Q: What does r2SCAN+U+rVV10 give for MoOI₂ in C2/m?
A: The states at the Fermi level per eV per atom of its element (Mo 4d) is 0.23, the states at the Fermi level per eV per atom of its element (O 2p) is 0.19 and the states at the Fermi level per eV per atom of its element (I 5p) is 0.029.